Computed values

RPBE//rev-vdW-DF2 predicts that the reaction Al(Me-amd)(CH3)* → Al(CH3)* + Me-amd* on Ru(0001) (Me-amd: N,N'-dimethylacetamidinate) (remark: this method puts whole depositions too far uphill) has a reaction energy (each species adsorbed separately) of -0.18 eV. r2SCAN+rVV10//rev-vdW-DF2 gives the reaction HCl* + O* → OH* + Cl* on Mo(110) (remark: not checked against measurements) a reaction energy (each species adsorbed separately) of -1.51 eV.